compound, symmetry, method, magnetic moment [μB/atom]
CrGeF6, R-3, PBEsol+SOC, 0.50